DFT results

B2GP-PLYP-D3(BJ)//ωB97X-D3(BJ) run on reaction C3F8(g) + e⁻ → C2F5(g) + CF3⁺(g) + 2e⁻, parent molecule: octafluoropropane (remark: this method's mean absolute error is over its lab check's limit) finished: 0 K thermochemical limit for the reaction = 12.87 eV
B2GP-PLYP-D3(BJ)//ωB97X-D3(BJ) run on the gas-phase dissociative electron attachment e⁻ + SbH2I → SbH2 + I⁻ (remark: not checked against measurements) finished: 0 K thermochemical limit for the reaction = -0.81 eV
r2SCAN-D4//ωB97X-D3(BJ) run on the gas-phase dissociative ionization e⁻ + GaBr3(OMe2) → GaBr3⁺ + Me2O + 2 e⁻ (remark: not checked against measurements) finished: 0 K thermochemical limit for the reaction = 11.15 eV
r2SCAN-D4//ωB97X-D3(BJ) run on F⁻ production by DEA to gas-phase NbF5(NH3) with NbF4(NH3) as the neutral fragment (remark: not checked against measurements) finished: 0 K thermochemical limit for the reaction = 2.42 eV
CCSD(T)//ωB97X-D3(BJ) run on the gas-phase dissociative electron attachment e⁻ + Zr(vinyl)Cl3 → Zr(vinyl)Cl2⁻ (rearranged) + Cl (remark: not checked against measurements) finished: 0 K thermochemical limit for the reaction = 2.55 eV
B2GP-PLYP-D3(BJ)//ωB97X-D3(BJ) run on gas-phase dissociative ionization e⁻ + HfCl2(NMe2)2 → HfCl(NMe2)2⁺ + Cl + 2 e⁻ (remark: not checked against measurements) finished: 0 K thermochemical limit for the reaction = 11.44 eV
B2GP-PLYP-D3(BJ)//ωB97X-D3(BJ) run on the gas-phase dissociative ionization e⁻ + PdMe → Pd + CH3⁺ + 2 e⁻ (remark: not checked against measurements) finished: 0 K thermochemical limit for the reaction = 11.56 eV
B2GP-PLYP-D3(BJ)//ωB97X-D3(BJ) run on OH⁻ formation from gaseous FeO(OH) by electron-induced ion-pair dissociation, leaving FeO⁺ (remark: not checked against measurements; a ground state's spin is unsure) finished: 0 K thermochemical limit for the reaction = 10.57 eV
r2SCAN-D4//ωB97X-D3(BJ) run on electron-induced heterolytic cleavage MoO2FCl → MoO2F⁺ + Cl⁻ in the gas phase (remark: not checked against measurements) finished: 0 K thermochemical limit for the reaction = 10.33 eV
ωB97M-V//ωB97X-D3(BJ) run on gas-phase dissociative ionization e⁻ + ZnH(hmds) → Zn(hmds)⁺ + H + 2 e⁻, hmds: bis(trimethylsilyl)amido (remark: not checked against measurements) finished: 0 K thermochemical limit for the reaction = 10.82 eV
B2GP-PLYP-D3(BJ)//ωB97X-D3(BJ) run on gas-phase dissociative ionization e⁻ + SiF2(NEt2) → SiF(NEt2) + F⁺ + 2 e⁻ (remark: not checked against measurements) finished: 0 K thermochemical limit for the reaction = 21.86 eV
B2GP-PLYP-D3(BJ)//ωB97X-D3(BJ) run on the gas-phase ion-pair formation e⁻ + HfCl2(NEtMe) → HfCl2⁻ + NEtMe⁺ (rearranged) + e⁻ (remark: not checked against measurements) finished: 0 K thermochemical limit for the reaction = 8.01 eV
PBE0-D3(BJ)//ωB97X-D3(BJ) run on gas-phase ion-pair formation e⁻ + Ti(MeCp)Cl3 → TiCl3⁻ + MeCp⁺ + e⁻ (remark: not checked against measurements; a ground state's spin is unsure) finished: 0 K thermochemical limit for the reaction = 8.97 eV
B2GP-PLYP-D3(BJ)//ωB97X-D3(BJ) run on gas-phase ion-pair formation e⁻ + SnMe2F2 → SnMe2F⁺ + F⁻ + e⁻ (remark: not checked against measurements) finished: 0 K thermochemical limit for the reaction = 8.86 eV
r2SCAN-D4//ωB97X-D3(BJ) run on electron-induced heterolytic cleavage ScF3 → ScF2⁺ + F⁻ in the gas phase (remark: not checked against measurements) finished: 0 K thermochemical limit for the reaction = 10.41 eV
PBE0-D3(BJ)//ωB97X-D3(BJ) run on the gas-phase dissociative electron attachment e⁻ + HfHF3 → HfHF2⁻ + F (remark: not checked against measurements) finished: 0 K thermochemical limit for the reaction = 6.17 eV